First-principles data

Formula; Symmetry; Case; Theory; Remark; Result
gas-phase reaction TiCp2(OH)2 → TiCp2(OH) + OH; -; -; a collision-limit estimate on CCSD(T)//PBE0-D3(BJ); not checked against measurements; "log10 k∞ (s⁻¹), upper bound, 200 °C -18.3; log10 k∞ (s⁻¹), upper bound, 300 °C -11.8; log10 k∞ (s⁻¹), upper bound, 400 °C -7.3"
polar o-phase (Pca21) ZrO2 (011) film with 12 layers of metal ions and vacuum on both sides; -; polar c axis, 1 O²⁻ moved from the negative face to the positive face per 1×2 surface supercell of 76 Å²; r2SCAN+rVV10; not checked against measurements; "σ_surf along the 5.27 Å cell vector (tension-positive convention) -0.45 N/m; surface stress ⊥ 5.27 Å cell edge (+ tensile, − compressive) 5.18 N/m; magnitude of the surface shear stress along the 5.27 Å cell edge 0.21 N/m"
H out-diffusion at the Al/Ir-terminated IrAl(110) surface; -; 2.0 H atoms/nm², from the lowest-energy site at a depth of 2.15–4.3 Å to the lowest-energy site within 2.15 Å below the surface; RPBE on rescaled rev-vdW-DF2 geometries; not checked against measurements; Ea (overall, without ZPE) 0.31 eV
additional H atom in a-Ti35Al15N50; -; in one cell, at the most stable site, with nearby atoms Al 1.84, Ti 1.92, Ti 2.06 Å away, without zero-point energy; r2SCAN meta-GGA; "not checked against measurements; a learned potential made the glass"; dissolution energy per atom from gaseous H2 at the most stable site -0.77 eV
(312) twin boundary in rutile SnO2; -; -; r2SCAN meta-GGA; "not checked against measurements; a lower structure may exist; may depend on the cell's size"; reversible work of separation into plain, relaxed crystal faces 2.12 J m-2
Si2ON2; Cmc21; Re on Si's site; DD-RSH-CAM; -; emission bandwidth at 300 K for electron capture by a center of charge +1 0.73 eV
the reaction CHCHCHCHCHO* → CHCHCHCCHO* + H* on Cu(111); -; -; r2SCAN+rVV10//rev-vdW-DF2; the same calculation in rev-vdW-DF2 missed its lab check; forward activation barrier from the adsorbed reactant 1.24 eV
Cl-covered Al(111) at a coverage of 7.3 Cl atoms/nm², starting from the clean surface; -; reaction 1/2 Cl2(g) → Cl(surface), 0.83 nm² supercell; rev-vdW-DF2//r2SCAN+rVV10; "r2SCAN+rVV10 missed its lab check; a rebuilt layer, which a real surface needn't reach"; "avg. reaction energy, zero to current coverage -2.21 eV; mean ΔE_rxn from 4.8 nm⁻² up to this coverage -2.30 eV"
amorphous multicomponent oxide with In, Ga and Zn cations in a mole ratio of 2:1:3; -; "Ga atom (neighbours O at 1.80, 1.85 and 1.89 Å; nearest metal Zn at 2.73 Å; 2.25 Å from the defect) with the most spin in its sphere at an O vacancy holding one H (charge 0; as H on metal; the missing O was bonded to 2 In, 1 Ga and 1 Zn; nearest metals Zn at 2.1 Å, In at 2.2 Å, In at 2.2 Å, Ga at 2.2 Å and Zn at 3.4 Å)"; r2SCAN meta-GGA; "a learned potential made the glass; this form is never the stable one in HSE06"; "s-orbital spin population in the atom's PAW sphere 0.052 electrons; spin-up minus spin-down p occupancy of the atom's PAW sphere 0.088 electrons; d-projected spin population within the atomic PAW sphere 0.010 electrons"
non-crystalline In2O3; -; "In atom (bonded to 6 O; to 5 O without the defect; 2.65 Å from the defect) at interstitial H (charge -1; as a hydroxyl; nearest metals In at 2.6 Å, In at 2.6 Å, In at 2.8 Å, In at 2.9 Å and In at 3.0 Å)"; HSE06 on r2SCAN geometries; "such values missed their lab check, which had only other elements; a learned potential made the glass; it may ionize in a larger cell; metals trap two of the electrons, and in HSE06 such forms are almost never as stable as charge +1; includes a lasting rearrangement of the glass"; ¹¹⁵In quadrupolar coupling constant C_Q -310 MHz
Cu atom inserted into amorphous SiOCN containing 11% H; -; averaged over the lowest-energy site in each cell; DD-PBE0 on r2SCAN geometries; "not checked against measurements; the glass is a bond-switching model"; "(+2/+1) CTL above the VBM 1.21 eV; (+1/-1) CTL above the VBM 4.14 eV"
LuNi2Ge2; I4/mmm; (101) single crystal, transport along [010], fully diffuse surface scattering (p = 0); r2SCAN + a Boltzmann size-effect model; "not checked against measurements; its bulk resistivity comes from a calculation that missed its lab check"; "295 K resistivity of a square nanowire, 5 nm × 5 nm cross-section 59.4 μΩ cm; 295 K resistivity of a square nanowire, 10 nm × 10 nm cross-section 44.9 μΩ cm; 295 K resistivity of a square nanowire, 20 nm × 20 nm cross-section 37.4 μΩ cm"
inward diffusion of H at the ferromagnetic Co(0001) surface; -; H coverage 2.1 × 10¹⁴ cm⁻², on-surface → subsurface (to 2.15 Å depth), lowest-energy site for each; rev-vdW-DF2; -; "Ea (overall, without ZPE) 0.98 eV; zero-point vibrational energy (ZPVE) correction to the barrier height 0.02 eV; attempt frequency at 300 °C 9.1e+12 s⁻¹"
aqueous cleavage of the Si-N bond of Si(NHSiH3)2F-NHSiH3 (a cluster model of silicon nitride) by HO2⁻ (keeping its O-O bond); -; microsolvated by 3 extra waters, 1 mol/L etchant, associative route; LC-ωPBE-D3(BJ)/SMD//B3LYP-D4; "this method missed its lab check; in ωB97M-V/SMD it lies below a neighboring minimum, so is no barrier from that side"; Gibbs free energy of the second transition state (H transfer) relative to the separated reactants at 25 °C 19.7 kJ mol⁻¹
layered hexagonal (held flat) GaN with Ca on 16.7% of the cation sites and Ta on 8.33% of the cation sites; -; stress-free, one quasi-random Ga36Ca8Ta4N48 cell; HSE06 on r2SCAN+rVV10 geometries; not checked against measurements; "VBO vs. wurtzite phase, anion-site alignment 0.16 eV; CBO with respect to the wurtzite phase (anion-aligned, positive if higher than in wurtzite) -0.05 eV"
AlN:P (wurtzite, 2.08% of anion sites substituted); -; supercell of Al48PN47, σij = 0 for all components; DFT-LDA; the same calculation in r2SCAN+rVV10 missed its lab check; thickness coupling coefficient kt² 7.9 %
gas-phase dissociative electron attachment e⁻ + WO2Me2 → W(O)Me2 + O⁻; -; -; CCSD(T)//ωB97X-D3(BJ); "not checked against measurements; some of this molecule's thresholds have a large triples correction; a ground state's spin is unsure"; thermochemical threshold at 0 K 6.36 eV
bare (100) face of TiN; -; "reaction Ru(C6H6)(chd) → Ru(chd)* + C6H6* (Ru(C6H6)(chd) = (benzene)(1,3-cyclohexadiene)ruthenium) at a full inhibitor layer of acetic acid (bound by AcOH → C2H3O2* + ½ H2; 5.6 per nm²), lateral cell area 1.78 nm², under 10 Pa of gas"; transition-state theory on rev-vdW-DF2//r2SCAN+rVV10; "not checked against measurements; from a constrained structure, not a true saddle; the final products' energy is unknown; with estimated vibrations"; "lg(r_net / s⁻¹) per site, competing pathways excluded, T = 150 °C -71.9; lg(r_net / s⁻¹) per site, competing pathways excluded, T = 250 °C -58.3; lg(r_net / s⁻¹) per site, competing pathways excluded, T = 350 °C -49.1"
oxygen vacancy (V_O) close to the interface between amorphous Al2O3 and amorphous In3GaZn2O8; -; a-In3GaZn2O8 side, 6.8 Å from interface 1, local coordination 1 Ga + 1 In + 2 Zn; HSE06 hybrid DFT; "one site in one model; one charge is only metastable; the glass itself may hold the carrier; includes a wider rearrangement of the stack; not converged with the cell's size; an unsure charge correction; a lower structure may be missing; this method missed its lab check"; "thermodynamic transition level ε(+2/+1) relative to the valence band maximum of amorphous In3GaZn2O8 2.52 eV; trap level (+2/+1) below EC of a-In3GaZn2O8 -0.26 eV; thermodynamic transition level ε(+2/+1) relative to the valence band maximum of amorphous Al2O3 2.39 eV; trap level (+2/+1) below EC of a-Al2O3 3.04 eV; thermodynamic transition level ε(+2/0) relative to the valence band maximum of amorphous In3GaZn2O8 2.30 eV; trap level (+2/0) below EC of a-In3GaZn2O8 -0.04 eV"
Si; P63/mmc; Al substituting for Si at the I3-type (T2) stacking fault on the (0001) plane, -1 charge state, referenced to the corresponding site in the bulk; PBEsol on rescaled r2SCAN geometries (VASP); not checked against measurements; "site energy ΔE in a hexagonal (ABA) stacking environment, 1.2 Å from the central plane of the planar defect 0.023 eV; site energy ΔE in a cubic (ABC) stacking environment, 2.0 Å from the central plane of the planar defect 0.029 eV; site energy ΔE in a hexagonal (ABA) stacking environment, 5.1 Å from the central plane of the planar defect 0.022 eV"
an extra Zn atom in amorphous Si3N4; -; charge 0, mean over cells' lowest sites; r2SCAN+rVV10 on r2SCAN geometries; "not checked against measurements; a learned potential made the glass; the guest binds to a flaw of the glass in some cells"; "solution energy relative to bulk Zn 0.56 eV; formation energy with μ_Zn set to the energy of an isolated Zn atom -1.13 eV"
Tc + Cs system (two neutral atoms in free space); -; lowest-energy state found, zero impact parameter, as a function of c.m. collision energy; scalar-relativistic MP2; not checked against measurements; "internuclear separation at closest approach for E = 1000 eV 0.716 Å; internuclear separation at closest approach for E = 3000 eV 0.516 Å"
amorphous multicomponent oxide with In, Ga and Zn cations in a mole ratio of 2:1:2; -; "Zn atom (bonded to 4 O; 3.95 Å from the defect) at interstitial H (charge -1; as a hydroxyl; nearest metals Zn at 2.3 Å, Zn at 2.4 Å, In at 2.5 Å, In at 2.7 Å and In at 3.3 Å)"; r2SCAN meta-GGA; "such values missed their lab check; a learned potential made the glass; metals trap two of the electrons, and in HSE06 such forms are almost never as stable as charge +1; includes a lasting rearrangement of the glass"; "QCC C_Q for Zn-67 -20.0 MHz; η (EFG) 0.32"
Al3Hf; I4/mmm; C in an interstitial position, TiAl3 prototype, Pearson symbol tI8; r2SCAN + defect scattering theory; not checked against measurements; "direction-averaged residual resistivity per atomic percent in the dilute limit 5.23 μΩ cm per at.%; dρ_0,a/dc (c → 0) 4.75 μΩ cm per at.%; dilute-limit defect resistivity per at.% for current along c 6.19 μΩ cm per at.%"